Compound  Symmetry  Theory  Result
Ba2Cd(HPO4)2(H2PO4)2  P21/c  r²SCAN  electrons per atom (filled shells, Ba 5p) 6.0; band centre from the valence band top (filled shells, Ba 5p) -10.15 eV; electrons per atom (filled shells, Cd 4d) 10; band centre from the valence band top (filled shells, Cd 4d) -5.58 eV; electrons per atom (filled shells, H 1s) 0.4; band centre from the valence band top (filled shells, H 1s) -7.67 eV
Li3Tc2O6  C2/m  r²SCAN  electrons per atom (filled shells, Tc 4d) 4.8; band centre from the valence band top (filled shells, Tc 4d) -4.24 eV; electrons per atom (filled shells, O 2p) 4.9; band centre from the valence band top (filled shells, O 2p) -4.08 eV
KAc2RuO5  P4/mbm  r²SCAN  electrons per atom (filled shells, Ru 4d) 6.0; band centre from the valence band top (filled shells, Ru 4d) -2.68 eV; electrons per atom (filled shells, O 2p) 4.8; band centre from the valence band top (filled shells, O 2p) -2.57 eV
SrMnGa2Ge  P4/mmm  r²SCAN  electrons per atom (filled shells, Mn 3d) 5.9; band centre from the Fermi level (filled shells, Mn 3d) -2.81 eV; electrons per atom (filled shells, Ga 4s) 1.4; band centre from the Fermi level (filled shells, Ga 4s) -6.43 eV; electrons per atom (filled shells, Ga 4p) 2.2; band centre from the Fermi level (filled shells, Ga 4p) -2.89 eV
VCrGaN  P-3m1  r²SCAN  electrons per atom (filled shells, Ga 4p) 2.3; band centre from the Fermi level (filled shells, Ga 4p) -3.75 eV; electrons per atom (filled shells, N 2p) 4.1; band centre from the Fermi level (filled shells, N 2p) -6.12 eV
La6Ge3N2  I4/mmm  r²SCAN  electrons per atom (filled shells, La 5d) 1.7; band centre from the Fermi level (filled shells, La 5d) -2.02 eV; electrons per atom (filled shells, La 4f) 0.2; band centre from the Fermi level (filled shells, La 4f) -1.67 eV; electrons per atom (filled shells, Ge 4s) 1.4; band centre from the Fermi level (filled shells, Ge 4s) -7.45 eV
LaAuZn3  I4mm  r²SCAN  electrons per atom (filled shells, La 5d) 2.5; band centre from the Fermi level (filled shells, La 5d) -2.23 eV; electrons per atom (filled shells, La 4f) 0.2; band centre from the Fermi level (filled shells, La 4f) -1.58 eV; electrons per atom (filled shells, Au 5d) 9.7; band centre from the Fermi level (filled shells, Au 5d) -4.95 eV
Y8Pd24Al  Pm-3m  r²SCAN  electrons per atom (filled shells, Y 4d) 1.9; band centre from the Fermi level (filled shells, Y 4d) -2.79 eV; electrons per atom (filled shells, Pd 4d) 9.3; band centre from the Fermi level (filled shells, Pd 4d) -2.75 eV; electrons per atom (filled shells, Al 3p) 2.1; band centre from the Fermi level (filled shells, Al 3p) -3.33 eV
TiRh3Ga2  Cmmm  r²SCAN  electrons per atom (filled shells, Ga 4p) 2.2; band centre from the Fermi level (filled shells, Ga 4p) -4.49 eV
CsGaHP3O10  C2  r²SCAN  electrons per atom (filled shells, Cs 5p) 6.0; band centre from the valence band top (filled shells, Cs 5p) -5.35 eV; electrons per atom (filled shells, Ga 4s) 0.5; band centre from the valence band top (filled shells, Ga 4s) -7.56 eV; electrons per atom (filled shells, Ga 4p) 0.8; band centre from the valence band top (filled shells, Ga 4p) -5.34 eV
BaSrBiMgO6  F-43m  r²SCAN  electrons per atom (filled shells, Ba 5p) 5.9; band centre from the Fermi level (filled shells, Ba 5p) -10.14 eV; electrons per atom (filled shells, Bi 6s) 0.9; band centre from the Fermi level (filled shells, Bi 6s) -8.36 eV; electrons per atom (filled shells, Bi 6p) 1.1; band centre from the Fermi level (filled shells, Bi 6p) -3.81 eV
KUO2(NO3)3  C2/c  r²SCAN  electrons per atom (filled shells, K 3p) 6.0; band centre from the valence band top (filled shells, K 3p) -10.52 eV; electrons per atom (filled shells, U 6d) 1.7; band centre from the valence band top (filled shells, U 6d) -3.24 eV; electrons per atom (filled shells, U 5f) 2.6; band centre from the valence band top (filled shells, U 5f) -1.29 eV
Mn3In2Cl8  C2/m  r²SCAN+U+rVV10  electrons per atom (filled shells, Mn 3d) 5.2; band centre from the valence band top (filled shells, Mn 3d) -3.31 eV; electrons per atom (filled shells, In 5s) 1.9; band centre from the valence band top (filled shells, In 5s) -1.92 eV; electrons per atom (filled shells, In 5p) 0.7; electrons per atom (filled shells, Cl 3p) 5.6
Y6SnS4  Cmcm  r²SCAN  electrons per atom (filled shells, Y 4d) 2.1; electrons per atom (filled shells, Sn 5s) 1.3; band centre from the Fermi level (filled shells, Sn 5s) -7.62 eV; electrons per atom (filled shells, Sn 5p) 3.2; band centre from the Fermi level (filled shells, Sn 5p) -2.22 eV; electrons per atom (filled shells, S 3p) 4.6
Ag2Au3Sn2  P-1  r²SCAN  electrons per atom (filled shells, Sn 5p) 2.9; band centre from the Fermi level (filled shells, Sn 5p) -3.60 eV
CrGa4  Im-3m  r²SCAN  electrons per atom (filled shells, Cr 3d) 5.6; band centre from the Fermi level (filled shells, Cr 3d) -1.29 eV; electrons per atom (filled shells, Ga 4s) 1.1; band centre from the Fermi level (filled shells, Ga 4s) -5.78 eV; electrons per atom (filled shells, Ga 4p) 1.9; band centre from the Fermi level (filled shells, Ga 4p) -3.04 eV